Crystal & System & Method & Remark & Result \\
\hline
amorphous In-Zn mixed oxide with a molar In-to-Zn ratio of 1:2 & Zn atom (bonded to 4 O; 2.36 Å from the defect) at two interstitial H from a split H2 (charge 0; as one H on metal and a hydroxyl; the metals nearest to either H are Zn at 1.6 Å, Zn at 2.4 Å, Zn at 2.4 Å, Zn at 2.5 Å and In at 2.6 Å) & r²SCAN & such values missed their lab check; a learned potential made the glass & ⁶⁷Zn quadrupole coupling constant (C_Q) 17.9 MHz; quadrupole asymmetry parameter η 0.44 \\
amorphous Ga-Zn mixed oxide with a molar Ga-to-Zn ratio of 1:2 & Zn atom (bonded to 4 O; 3.18 Å from the defect) at an O vacancy (charge 0; the missing O was bonded to 2 Ga and 1 Zn; nearest metals Zn at 1.5 Å, Ga at 1.9 Å, Ga at 2.4 Å, Zn at 3.2 Å and Zn at 3.4 Å) & HSE06 on r2SCAN geometries & such values missed their lab check; a learned potential made the glass & ⁶⁷Zn quadrupole coupling constant (C_Q) 35.0 MHz \\
amorphous oxide with a metal composition of In:Ga:Zn = 1:3:6 & Zn atom (bonded to 4 O; 3.42 Å from the defect) at an O vacancy with one H 4.0 Å away (charge -1; as H on metal; the missing O was bonded to 2 Ga and 2 Zn; the metals nearest to the vacant site are Ga at 1.3 Å, Zn at 1.8 Å, Zn at 2.0 Å, Zn at 3.1 Å and Ga at 3.6 Å) & HSE06 on r2SCAN geometries & such values missed their lab check; a learned potential made the glass; metals trap two of the electrons, and in HSE06 such forms are almost never as stable as charge +1; includes a lasting rearrangement of the glass & ⁶⁷Zn quadrupole coupling constant (C_Q) 26.3 MHz \\
amorphous Ga-Zn oxide (Ga:Zn = 1:5) & Zn atom (bonded to 4 O; 3.98 Å from the defect) at an O vacancy (charge 0; the missing O was bonded to 4 Zn; nearest metals Zn at 1.5 Å, Zn at 1.5 Å, Zn at 1.9 Å, Zn at 2.4 Å and Zn at 3.4 Å) & HSE06 on r2SCAN geometries & such values missed their lab check; a learned potential made the glass & ⁶⁷Zn quadrupole coupling constant (C_Q) -18.5 MHz \\
amorphous Ga-Zn mixed oxide with a molar Ga-to-Zn ratio of 1:1 & Zn atom (bonded to 4 O; 3.83 Å from the defect) at an O vacancy (charge 0; the missing O was bonded to 1 Ga and 3 Zn; nearest metals Zn at 1.4 Å, Zn at 1.8 Å, Zn at 2.1 Å, Ga at 2.2 Å and Ga at 3.5 Å) & r²SCAN & such values missed their lab check; a learned potential made the glass & ⁶⁷Zn quadrupole coupling constant (C_Q) -24.1 MHz; quadrupole asymmetry parameter η 0.88 \\
amorphous InGaZnO4 & Zn atom (bonded to 5 O; 2.29 Å from the defect) at an O vacancy holding one H (charge -1; as H on metal; the missing O was bonded to 1 In and 2 Ga; nearest metals Ga at 1.7 Å, Ga at 1.8 Å, In at 2.4 Å, Zn at 2.8 Å and Zn at 3.2 Å) & r²SCAN & such values missed their lab check; a learned potential made the glass; metals trap two of the electrons, and in HSE06 such forms are almost never as stable as charge +1 & ⁶⁷Zn quadrupole coupling constant (C_Q) -18.7 MHz; quadrupole asymmetry parameter η 0.52 \\
amorphous In-Zn oxide (In:Zn = 1:3) & Zn atom (bonded to 3 O; to 5 O without the defect; 1.85 Å from the defect) at an O vacancy holding one H (charge -1; as H on metal; the missing O was bonded to 1 In and 3 Zn; nearest metals In at 1.7 Å, Zn at 1.9 Å, Zn at 2.0 Å, Zn at 2.2 Å and Zn at 3.1 Å) & LAK on r2SCAN geometries & such values missed their lab check; a learned potential made the glass; it may ionize in a larger cell; metals trap two of the electrons, and in HSE06 such forms are almost never as stable as charge +1 & ⁶⁷Zn quadrupole coupling constant (C_Q) -8.6 MHz \\
amorphous oxide with a metal composition of In:Ga:Zn = 2:1:3 & Zn atom (neighbours O at 1.90, 1.92 and 1.97 Å; H at 1.76 Å; nearest metal Zn at 2.87 Å; 1.76 Å from the defect) at an O vacancy holding one H (charge +1; as H on metal; the missing O was bonded to 2 In and 2 Zn; nearest metals Zn at 1.8 Å, In at 2.0 Å, In at 2.5 Å, Zn at 2.7 Å and In at 3.5 Å) & LAK on r2SCAN geometries & such values missed their lab check; a learned potential made the glass & ⁶⁷Zn quadrupole coupling constant (C_Q) -25.9 MHz; quadrupole asymmetry parameter η 0.77 \\
amorphous oxide with a metal composition of In:Ga:Zn = 5:1:6 & Zn atom (bonded to 5 O; 3.98 Å from the defect) at an O vacancy holding one H (charge +1; as H on metal; the missing O was bonded to 4 Zn; nearest metals Zn at 1.9 Å, Zn at 1.9 Å, Zn at 1.9 Å, Zn at 2.2 Å and Ga at 3.4 Å) & LAK on r2SCAN geometries & such values missed their lab check; a learned potential made the glass & ⁶⁷Zn quadrupole coupling constant (C_Q) 18.8 MHz \\
amorphous In-Zn mixed oxide with a molar In-to-Zn ratio of 1:5 & Zn atom (bonded to 4 O at 1.97 to 2.00 Å), defect-free, melt-quenched sample 3 & r²SCAN & such values missed their lab check; a learned potential made the glass & ⁶⁷Zn quadrupole coupling constant (C_Q) 4.9 MHz; quadrupole asymmetry parameter η 0.31 \\
amorphous Ga-Zn mixed oxide with a molar Ga-to-Zn ratio of 2:1 & Zn atom (bonded to 3 O and 1 H; to 4 O without the defect; 1.69 Å from the defect) at an O vacancy holding one H (charge +1; as H on metal; the missing O was bonded to 2 Ga and 1 Zn; nearest metals Zn at 1.7 Å, Ga at 1.8 Å, Ga at 3.1 Å, Ga at 3.3 Å and Ga at 3.3 Å) & r²SCAN & such values missed their lab check; a learned potential made the glass; the sign means little, as η is near 1 & ⁶⁷Zn quadrupole coupling constant (C_Q) 12.2 MHz; quadrupole asymmetry parameter η 0.92 \\
amorphous In-Ga-Zn oxide (In:Ga:Zn = 1:1:2) & Zn atom (bonded to 4 O; 3.47 Å from the defect) at interstitial H (charge +1; as a hydroxyl; nearest metals Ga at 2.5 Å, In at 2.6 Å, In at 2.7 Å, Ga at 2.9 Å and Zn at 3.0 Å) & LAK on r2SCAN geometries & such values missed their lab check; a learned potential made the glass & ⁶⁷Zn quadrupole coupling constant (C_Q) -19.0 MHz \\